Simulation summary

LAK on r2SCAN geometries gives Si (Fd-3m) with Pb on 1.56% of the Si sites (7.7×10²⁰ cm⁻³) (periodic array of neutral dopants, at the undoped r2SCAN lattice, no spin-orbit coupling) (remark: not checked against measurements) a number of free carriers per dopant in the host's bands of 0.00.
LAK on r2SCAN geometries predicts that the P63mc phase of ZnO incorporating 2.6×10²¹ Sn atoms per cm³ in place of 6.25% of its Zn atoms (neutral dopants in a periodic supercell, undoped r2SCAN lattice parameters, without SOC) (remark: not checked against measurements; one dopant per cell can't show mixed charge states) has a number of free carriers per dopant in the host's bands of 0.00.
TASK on r2SCAN geometries predicts that Ti-doped SnO2 (P42/mnm, 4.17% of Sn sites substituted, 1.1×10²¹ cm⁻³) (neutral dopants in a periodic supercell, undoped r2SCAN lattice parameters, without SOC) (remark: not checked against measurements) has a number of free carriers per dopant in the host's bands of 0.00.
LAK on r2SCAN geometries predicts that 3C-SiC:In (F-43m, [In] = 1.8×10²¹ cm⁻³, 3.7% of C sites) (neutral dopants in a periodic supercell, undoped r2SCAN lattice parameters, without SOC) (remark: not checked against measurements; one dopant per cell can't show mixed charge states) has a number of free carriers per dopant in the host's bands of 0.00.
TASK on r2SCAN geometries predicts that Sn-doped 4H-SiC (P6₃mc, 1.3×10²¹ cm⁻³, 2.78% of C sites substituted) (charge-neutral periodic doping, hexagonal site bonded to 4 silicon atoms, cell fixed to the undoped r2SCAN lattice, dopant site symmetry 3m, no spin-orbit interaction) (remark: not checked against measurements; another form is close in energy, and other methods may prefer it) has a number of free carriers per dopant in the host's bands of 0.00.
TASK on r2SCAN geometries predicts that S-doped InGaZnO4 (R3m, 6.25% of O sites substituted, 3.1×10²¹ cm⁻³) (crystal with Ga and Zn in separate layers, periodic array of neutral dopants, site beside 1 Ga and 3 Zn, at the undoped r2SCAN lattice, site symmetry 3m, no spin-orbit coupling) (remark: not checked against measurements; another form is close in energy, and other methods may prefer it) has a number of free carriers per dopant in the host's bands of 0.00.
DFT (r2SCAN) predicts that SiGe (F-43m) at a substitutional C doping level of 2.2×10²⁰ cm⁻³ (Si-site dopant fraction x = 0.926%) (ordered alloy, periodic dopants in charge state q = 0, undoped lattice parameters from r2SCAN, w/o SOC) (remark: not checked against measurements) has a number of free carriers per dopant in the host's bands of 0.00.
DFT (r2SCAN) predicts that S-doped SnO2 (P42/mnm, 3.12% of O sites substituted, 1.7×10²¹ cm⁻³) (periodic array of neutral dopants, at the undoped r2SCAN lattice, site symmetry m, no spin-orbit coupling) (remark: not checked against measurements; another form is close in energy, and other methods may prefer it) has a number of free carriers per dopant in the host's bands of 0.00.
TASK on r2SCAN geometries predicts that Si3Ge (P-4m2) doped with carbon to 7.5×10²⁰ cm⁻³ (6.25% of the germanium sites) (ordered alloy, periodic dopants in charge state q = 0, undoped lattice parameters from r2SCAN, w/o SOC) (remark: not checked against measurements) has a number of free carriers per dopant in the host's bands of 0.00.
TASK on r2SCAN geometries predicts that SiGe (F-43m) with N on 3.7% of the Ge sites (8.7×10²⁰ cm⁻³) (ordered alloy, periodic array of neutral dopants, at the undoped r2SCAN lattice, site symmetry 3m, no spin-orbit coupling) (remark: not checked against measurements; another form is close in energy, and other methods may prefer it; one dopant per cell can't show mixed charge states) has a number of free carriers per dopant in the host's bands of 0.00.
LAK on r2SCAN geometries gives Be-doped InGaZnO4 (R3m, 11.1% of Zn sites substituted, 1.4×10²¹ cm⁻³) (crystalline, Ga and Zn in distinct layers, ordered neutral dopants, lattice constants fixed at pristine r2SCAN values, SOC neglected) (remark: not checked against measurements) a number of free carriers per dopant in the host's bands of 0.00.
LAK on r2SCAN geometries predicts that Al-doped InGaZnO4 (R3m, 25% of In sites substituted, 3.1×10²¹ cm⁻³) (crystalline, Ga and Zn in distinct layers, ordered neutral dopants, lattice constants fixed at pristine r2SCAN values, SOC neglected) (remark: not checked against measurements) has a number of free carriers per dopant in the host's bands of 0.00.
DFT (r2SCAN) gives c-Si (Fd-3m) at a substitutional C doping level of 9.2×10²⁰ cm⁻³ (atomic fraction 1.85%) (neutral dopants in a periodic supercell, undoped r2SCAN lattice parameters, without SOC) (remark: not checked against measurements) a number of free carriers per dopant in the host's bands of 0.00.
HSE06 on r2SCAN geometries gives 4H-SiC:Sn (P63mc, 1.56% of C sites, [Sn] = 7.6×10²⁰ cm⁻³) (charge-neutral periodic doping, hexagonal site bonded to 4 silicon atoms, cell fixed to the undoped r2SCAN lattice, dopant site symmetry 3m, no spin-orbit interaction) (remark: not checked against measurements; another form is close in energy, and other methods may prefer it) a number of free carriers per dopant in the host's bands of 0.00.
DFT (r2SCAN) predicts that Si (Fd-3m) with Ge on 0.463% of the Si sites (2.3×10²⁰ cm⁻³) (periodic array of neutral dopants, at the undoped r2SCAN lattice, no spin-orbit coupling) (remark: not checked against measurements; the relaxation didn't fully converge) has a number of free carriers per dopant in the host's bands of 0.00.
TASK on r2SCAN geometries gives GaN (P63mc) with Si on 1.39% of the N sites (6.1×10²⁰ cm⁻³) (periodic array of neutral dopants, at the undoped r2SCAN lattice, no spin-orbit coupling) (remark: not checked against measurements; one dopant per cell can't show mixed charge states) a number of free carriers per dopant in the host's bands of 0.00.